ωB97M-V//ωB97X-D3(BJ) predicts that the gas-phase dissociation BHF⁺ → BF + H⁺ (remark: not checked against measurements) has an E_diss at 0 K of 7.57 eV. ωB97M-V//ωB97X-D3(BJ) gives the gas-phase dissociation InMe(SMe)⁺ → InMe⁺ + SMe (remark: not checked against measurements) an E_diss at 0 K of 2.64 eV. ωB97M-V//ωB97X-D3(BJ) predicts that gas-phase elimination of atomic iodine from SiH2FI⁺ yielding SiH2F⁺ (remark: not checked against measurements) has an E_diss at 0 K of 1.54 eV. ωB97M-V//ωB97X-D3(BJ) predicts that the gas-phase dissociation In(C5Me5)⁻ → In⁻ + C5Me5 (remark: not checked against measurements; an atom's spin-orbit lowering may be too small; the ion is at best metastable) has an E_diss at 0 K of 2.30 eV. ωB97M-V//ωB97X-D3(BJ) predicts that the gas-phase dissociation CH2I⁻ → CH2⁻ + I (remark: not checked against measurements) has an E_diss at 0 K of 3.21 eV. ωB97M-V//ωB97X-D3(BJ) predicts that gas-phase elimination of atomic fluorine from SnF(NH2)3⁺ yielding Sn(NH2)3⁺ (remark: not checked against measurements; a structure keeps a stray imaginary mode) has an E_diss at 0 K of 2.60 eV. ωB97M-V//ωB97X-D3(BJ) gives the gas-phase fragmentation SnBrI2⁺ → SnI2⁺ + Br with rearrangement of the fragment ion (remark: not checked against measurements) an E_diss at 0 K of 2.40 eV. ωB97M-V//ωB97X-D3(BJ) gives gas-phase elimination of atomic fluorine from WF3⁺ yielding WF2⁺ (remark: not checked against measurements; includes a large, rough spin-orbit shift; a ground state's spin is unsure; spin-contaminated) an E_diss at 0 K of 5.49 eV. ωB97M-V//ωB97X-D3(BJ) gives the gas-phase reaction NbS2⁻ → NbS⁻ + S (remark: not checked against measurements; a ground state's spin is unsure; spin-contaminated) an E_diss at 0 K of 5.83 eV. ωB97M-V//ωB97X-D3(BJ) predicts that the gas-phase fragmentation CH3CHF2⁺ → CHF2CH2⁺ + H with rearrangement of the fragment ion (parent molecule: 1,1-difluoroethane) (remark: not checked against measurements) has an E_diss at 0 K of 0.36 eV. ωB97M-V//ωB97X-D3(BJ) predicts that the gas-phase dissociation AlMe2(hfac)⁻ → AlMe(hfac) + CH3⁻ (hfac: hexafluoroacetylacetonato) (remark: not checked against measurements) has an E_diss at 0 K of 4.86 eV. ωB97M-V//ωB97X-D3(BJ) predicts that the gas-phase dissociation GaMe2(NMe2)⁻ → GaMe2⁻ + NMe2 (remark: not checked against measurements; the ion is at best metastable) has an E_diss at 0 K of 2.18 eV. ωB97M-V//ωB97X-D3(BJ) gives the gas-phase dissociation BMeCl⁺ → BCl⁺ + CH3 (remark: not checked against measurements) an E_diss at 0 K of 6.11 eV. ωB97M-V//ωB97X-D3(BJ) predicts that the gas-phase dissociation InH2(OH)⁻ → InH2 + OH⁻ (remark: not checked against measurements) has an E_diss at 0 K of 2.78 eV. ωB97M-V//ωB97X-D3(BJ) gives the gas-phase dissociation WOF4(OMe2)⁺ (in loosely held pieces) → WOF3(OMe2)⁺ + F (remark: not checked against measurements) an E_diss at 0 K of 2.11 eV. ωB97M-V//ωB97X-D3(BJ) gives the gas-phase dissociation Ni(OH)(acac)⁻ → Ni(acac) + OH⁻ (acac: acetylacetonato) (remark: not checked against measurements) an E_diss at 0 K of 2.97 eV. ωB97M-V//ωB97X-D3(BJ) predicts that the gas-phase dissociation SbHMe⁻ → SbMe + H⁻ (remark: not checked against measurements) has an E_diss at 0 K of 2.93 eV. ωB97M-V//ωB97X-D3(BJ) gives the F⁻ + SiClBr dissociation channel of isolated SiFClBr⁻ (remark: not checked against measurements) an E_diss at 0 K of 4.16 eV. ωB97M-V//ωB97X-D3(BJ) predicts that the gas-phase dissociation Ge(NH2)3⁺ → Ge(NH2)2 + NH2⁺ (remark: not checked against measurements) has an E_diss at 0 K of 6.48 eV. ωB97M-V//ωB97X-D3(BJ) predicts that the gas-phase dissociation Rh(allyl)(CO)3⁻ (rearranged) → Rh(CO)3⁻ + allyl (remark: not checked against measurements) has an E_diss at 0 K of 0.69 eV. ωB97M-V//ωB97X-D3(BJ) gives the gas-phase dissociation RuOBr2⁻ → RuOBr + Br⁻ (remark: not checked against measurements; a ground state's spin is unsure) an E_diss at 0 K of 2.81 eV. ωB97M-V//ωB97X-D3(BJ) gives the reaction HfCl3(NH2)⁺(g) → HfCl3⁺(g) + NH2(g) (remark: not checked against measurements) an E_diss at 0 K of 2.59 eV. ωB97M-V//ωB97X-D3(BJ) predicts that the F⁻ + SiHF2 dissociation channel of isolated SiHF3⁻ (remark: not checked against measurements; the ion is at best metastable) has an E_diss at 0 K of 2.92 eV. ωB97M-V//ωB97X-D3(BJ) gives the gas-phase dissociation MoS⁻ → Mo⁻ + S (remark: not checked against measurements) an E_diss at 0 K of 4.58 eV.